DFT (LDA) predicts that Heusler ScPd2Al (space group Fm-3m) has a net magnetic moment μ of 0.00 μB per atom.
r2SCAN+rVV10 predicts that Ho<sub>2</sub>PoS<sub>2</sub> (space group Immm) (remark: 4f moments left out) has a net magnetic moment μ of 0.00 μB per atom.
r2SCAN+U gives Ta<sub>16</sub>MnNi<sub>7</sub>O<sub>48</sub> (space group C2/m) a net magnetic moment μ of 0.04 μB per atom.
r2SCAN+rVV10 predicts that Bi<sub>3</sub>TlO<sub>4</sub>Cl<sub>2</sub> (space group Amm2) has a net magnetic moment μ of 0.00 μB per atom.
DFT-r2SCAN predicts that InAg<sub>2</sub>BO<sub>4</sub> (space group I-4) has a net magnetic moment μ of 0.00 μB per atom.
r2SCAN+rVV10 gives ZnHf<sub>4</sub>N<sub>2</sub> (space group R-3m) a net magnetic moment μ of 0.00 μB per atom.
r2SCAN+U gives HgNi<sub>8</sub>Co<sub>3</sub>P<sub>8</sub>O<sub>32</sub> (space group P1) (remark: the magnetic order is undecided) a net magnetic moment μ of 0.06 μB per atom.
r2SCANh predicts that Sn<sub>7</sub>Be<sub>8</sub>GeAs<sub>12</sub>P<sub>4</sub> (space group P1) has a net magnetic moment μ of 0.00 μB per atom.
r2SCANh gives AlSc<sub>16</sub>Bi<sub>15</sub>O<sub>48</sub> (space group R3) a net magnetic moment μ of 0.00 μB per atom.
DFT-r2SCAN gives fcc Pr (space group Fm-3m) (remark: 4f moments left out) a net magnetic moment μ of 0.00 μB per atom.
DFT-HSE06 predicts that SrCu2GeS4 (space group I-42m) has a net magnetic moment μ of 0.00 μB per atom.
DFT-r2SCAN predicts that BaCa<sub>7</sub>Nb<sub>8</sub>O<sub>32</sub> (space group P1) has a net magnetic moment μ of 0.00 μB per atom.
r2SCAN+rVV10 gives BaCdPF (space group P4/nmm) a net magnetic moment μ of 0.00 μB per atom.
DFT-r2SCAN predicts that AgPd<sub>7</sub> (space group Fm-3m) has a net magnetic moment μ of 0.25 μB per atom.
r2SCAN+rVV10 predicts that Tm<sub>2</sub>BaTe<sub>4</sub> (space group Pnma) (remark: 4f moments left out) has a net magnetic moment μ of 0.00 μB per atom.
DFT-r2SCAN predicts that HfBr (space group R-3m) has a net magnetic moment μ of 0.00 μB per atom.
r2SCAN+rVV10 predicts that Nb3N2 (space group R-3c) has a net magnetic moment μ of 0.00 μB per atom.
DFT-HSE06 gives Ga<sub>3</sub>In<sub>2</sub>As<sub>3</sub>S<sub>3</sub> (space group Pmm2) a net magnetic moment μ of 0.00 μB per atom.
DFT-r2SCAN gives ZnCu<sub>2</sub>Hf (space group Fm-3m) a net magnetic moment μ of 0.00 μB per atom.
DFT-r2SCAN gives WSc<sub>2</sub>C<sub>2</sub> (space group C2/c) a net magnetic moment μ of 0.00 μB per atom.
DFT-r2SCAN gives AlMn<sub>6</sub>Ge (space group Cmmm) a net magnetic moment μ of 0.39 μB per atom.
r2SCAN+rVV10 predicts that LuCuTe2 (space group P3m1) has a net magnetic moment μ of 0.00 μB per atom.
DFT-r2SCAN predicts that Al<sub>8</sub>MgLi<sub>3</sub> (space group P3m1) has a net magnetic moment μ of 0.00 μB per atom.
DFT-r2SCAN predicts that PdPrSb (space group P6<sub>3</sub>/mmc) (remark: 4f moments left out) has a net magnetic moment μ of 0.00 μB per atom.